Formula & Symmetry & Case & Functional & Remark & Result \\
\hline
beta-Si3N4 & - & Au_{i} defect, total magnetization (μB): 0 for q = +1, 1 for q = 0 & r²SCAN & such values missed their lab check & spectral width of the emission at T = 0 K (e⁻ capture, initial q = +1) 0.63 eV; PL band width W(0 K) for hole capture by the 0 state 0.58 eV \\
4H-SiC & P63mc & Tc_{Si} defect, Si(k) site, total magnetization 2 μ_B (q = +1) and 1 μ_B (q = 0) & HSE06 & such values missed their lab check & spectral width of the emission at T = 0 K (e⁻ capture, initial q = +1) 0.32 eV; PL band width W(0 K) for hole capture by the 0 state 0.33 eV \\
monoclinic HfO2 & - & (C_{O} + H_{i}) complex, O site, CN = 3 (Hf), d_avg = 2.08 Å, M = 1 μB (q = +2), 0 μB (q = +1) & HSE06 & it has rearranged away from the named sites; one charge is never the lowest (negative U); the host also self-traps holes; such values missed their lab check & PL band width W(0 K) for hole capture by the +1 state 0.54 eV \\
InGaZnO4 & P2/m & P on O's site, with its cations ordered, on the O site with 2 Ga + 2 Zn neighbours at a mean 2.03 Å, net spin 1 μB at charge 0 and 0 μB at charge -1, in a metastable form at charge -1 & DD-r2SCAN & one charge is never the lowest (negative U); such values missed their lab check & PL band width W(0 K) for hole capture by the -1 state 0.41 eV \\
C & Fd-3m & Mo on C's site, net spin 0 μB at charge +2 and 1 μB at charge +1 & HISS & such values missed their lab check & spectral width of the emission at T = 0 K (e⁻ capture, initial q = +2) 0.20 eV \\
monoclinic ZrO2 & P21/c & Ge_{Zr} defect, total magnetization (μB): 0 for q = 0, 1 for q = -1 & HISS & one charge is never the lowest (negative U); the host also self-traps holes; such values missed their lab check & PL band width W(0 K) for hole capture by the -1 state 0.49 eV \\
diamond-cubic Ge & Fd-3m & Sb on Ge's site next to a vacancy of Ge, net spin 1 μB at charge -2 and 0 μB at charge -3 & DD-r2SCAN & less sure for a partly filled level; depends on the cell's size; such values missed their lab check & spectral width of the emission at T = 0 K (e⁻ capture, initial q = -2) 0.06 eV; PL band width W(0 K) for hole capture by the -3 state 0.05 eV \\
Si & - & (V_{Si} + Cl_{i}) complex, total magnetization (μB): 0 for q = +1, 1 for q = 0 & HSE06 & may be a broken-symmetry spin state; such values missed their lab check & PL band width W(0 K) for hole capture by the 0 state 0.08 eV \\